Simulation summary

compound & symmetry & case & method & remark & work function Φ [eV] \\
\hline
(101)-oriented NiRu surface & No. 123 & 10.5 Å thick film & r2SCAN+rVV10 & - & 5.22 \\
(001)-oriented Ta2TiC3 surface & No. 71 & 9.4 Å thick film & r²SCAN & - & 4.09 \\
Mo & - & (110) film, about 9 Å thick, with W for the outermost Mo & LDA & - & 5.10 \\
(110)-oriented MnFeB8 surface & No. 10 & 7.5 Å thick film & r²SCAN & doubtful & 4.89 \\